DFT results

formula; symmetry; method; result
cubic CuAcO₃; #221; r²SCAN; "plasma frequency 0.57 eV; rms Fermi velocity ⟨v_F²⟩^(1/2) 1.75 ×10⁵ m/s; ρ_0λ product 289 ×10⁻¹⁶ Ω m²"
trigonal In₂ZnY₃; #164; r²SCAN; "plasma frequency 2.90 eV; rms Fermi velocity ⟨v_F²⟩^(1/2) 3.65 ×10⁵ m/s; ρ_0λ product 24.3 ×10⁻¹⁶ Ω m²; minimum unscreened plasma frequency 2.80 eV; largest principal plasma frequency 3.10 eV; product of resistivity and electron mean free path along the most favourable axis 21.6 ×10⁻¹⁶ Ω m²"
CsCl-type LuPd; Pm-3m; r²SCAN; "plasma frequency 7.10 eV; rms Fermi velocity ⟨v_F²⟩^(1/2) 8.57 ×10⁵ m/s; ρ_0λ product 8.46 ×10⁻¹⁶ Ω m²"
tetragonal ZnIr₃La₂As₄; #115; r²SCAN; "plasma frequency 4.12 eV; rms Fermi velocity ⟨v_F²⟩^(1/2) 5.87 ×10⁵ m/s; ρ_0λ product 17.6 ×10⁻¹⁶ Ω m²; minimum unscreened plasma frequency 3.21 eV; largest principal plasma frequency 4.50 eV; product of resistivity and electron mean free path along the most favourable axis 15.1 ×10⁻¹⁶ Ω m²"
orthorhombic Ga₄Cu₄La₃; #71; r²SCAN; "plasma frequency 3.81 eV; rms Fermi velocity ⟨v_F²⟩^(1/2) 3.87 ×10⁵ m/s; ρ_0λ product 14.1 ×10⁻¹⁶ Ω m²; minimum unscreened plasma frequency 2.87 eV; largest principal plasma frequency 4.30 eV; product of resistivity and electron mean free path along the most favourable axis 10.7 ×10⁻¹⁶ Ω m²"
tetragonal Pd₂NiY₃; #123; r²SCAN; "plasma frequency 5.72 eV; rms Fermi velocity ⟨v_F²⟩^(1/2) 6.55 ×10⁵ m/s; ρ_0λ product 10.2 ×10⁻¹⁶ Ω m²; minimum unscreened plasma frequency 5.58 eV; largest principal plasma frequency 5.97 eV; product of resistivity and electron mean free path along the most favourable axis 10.2 ×10⁻¹⁶ Ω m²"
monoclinic ZnIrTi₄; #12; r²SCAN; "plasma frequency 2.74 eV; rms Fermi velocity ⟨v_F²⟩^(1/2) 2.49 ×10⁵ m/s; ρ_0λ product 17.5 ×10⁻¹⁶ Ω m²; minimum unscreened plasma frequency 1.94 eV; largest principal plasma frequency 3.48 eV; product of resistivity and electron mean free path along the most favourable axis 11.1 ×10⁻¹⁶ Ω m²"
tetragonal RhMgLa₂Sr; #123; r²SCAN; "plasma frequency 3.04 eV; rms Fermi velocity ⟨v_F²⟩^(1/2) 4.59 ×10⁵ m/s; ρ_0λ product 26.3 ×10⁻¹⁶ Ω m²; minimum unscreened plasma frequency 2.54 eV; largest principal plasma frequency 3.26 eV; product of resistivity and electron mean free path along the most favourable axis 23.2 ×10⁻¹⁶ Ω m²"